orthorhombic strontium hafnate [Pnma, #62], electrons as charge carriers / HSE06 + SOC / thermopower at 300 K for a doping level of 1e+18 cm⁻³: -488 μV K⁻¹ / thermopower at 300 K for a doping level of 1e+19 cm⁻³: -296 μV K⁻¹ / thermopower at 300 K for a doping level of 1e+20 cm⁻³: -134 μV K⁻¹ / thermopower at 300 K for a doping level of 1e+21 cm⁻³: -47 μV K⁻¹